nickel indium tin oxide (Ni₄In₇SnO₁₆) [P2/m]
functional: r²SCANh
calculated band gap: 0.0 eV

niobium indium antimonide (Nb₆InSb) [Pm3̄]
functional: isotropic Eliashberg theory in PBEsol, with spin-orbit coupling
isotropic Migdal–Eliashberg critical temperature including the spin-orbit interaction: 13.9 K

Sc₂BS [R3̄m]
functional: r2SCAN meta-GGA
calculated band gap: 0.0 eV

TlNbO3 [Fd-3m], (211) surface
functional: r2SCAN meta-GGA
ionisation energy: 6.1 eV

Ag₂BiNi₂V₃O₁₂ [I4₁/acd]
functional: r²SCAN+U
formation energy from the elements: -1.7 eV/atom

barium palladium sulfide (BaPdS₂) [Cmcm]
functional: HSE06 hybrid DFT
calculated minimum direct band gap: 1.19 eV

ZrNb₇ intermetallic [R3̄m]
functional: r2SCAN meta-GGA
superconducting gap variation over the Fermi surface (r2SCAN): 14 %
coherence length ξ of the defect-free superconductor calculated with the r2SCAN functional: 7 nm
clean-limit London penetration depth (r2SCAN): 49 nm
twice the first moment of the Eliashberg function α²F(ω) in r2SCAN: 390 meV²
α²F-weighted log-average phonon energy from r2SCAN: 9.6 meV

PtI2 [Pnnm], temperature: 600, bands: hse06, carriers: electrons, doping: 19
functional: strained cells' stresses (r²SCAN)
input longitudinal modulus for the AMSET calculation: 18 GPa

Y3N2S [P-3m1]
functional: DFT (PBEsol)
modulus of rigidity: 97 GPa
elastic modulus: 237 GPa

La₃Ag intermetallic [P4/mmm]
functional: r²SCAN+rVV10
largest local moment: 0.30 Bohr magnetons
μ0M: 0.00 T
abs(P(EF)): 0.00 %
magnetic energy difference ΔE = E_other − EFM (lowest-energy other order): -61.5 meV per magnetic atom

half-Heusler YPtSb, (110) face
functional: r2SCAN meta-GGA
surface energy γ: 1.2 J/m^2

NbZn₂ intermetallic [P6₃/mmc]
functional: r2SCAN meta-GGA
mass density: 8.39 g/cm3
formation energy with respect to competing phases: -25 meV/atom
cohesive energy: 3.34 eV/atom
Fermi-level density of states: 0.39 per eV per atom

zirconium tantalum oxide (Zr₆Ta₂O₁₇) [Ima2], (100) face
functional: r2SCAN meta-GGA
remark: may be polar
surface energy γ: 2.6 J/m^2

MgBe2O3 [Cmc21], (010) surface
functional: r2SCAN meta-GGA
ionisation energy: 6.6 eV

YIrH6 [F-43m], (331) surface
functional: r2SCAN meta-GGA
remark: may be polar
surface energy γ: 0.9 J/m^2

L10 NiPd
functional: r2SCAN meta-GGA
volume: 13 Å³ per atom